Computed values

Within r2SCAN-L, Sc3InB2N6 in Amm2 is found to have a density of electronic states g(E) within roughly 0.4 eV on either side of the Fermi level of 0.100 states/eV per atom. vanadium carbide (V3C) in Pnma was studied in r2SCAN+rVV10, where its density of electronic states g(E) within roughly 0.4 eV on either side of the Fermi level equals 0.749 states/eV per atom.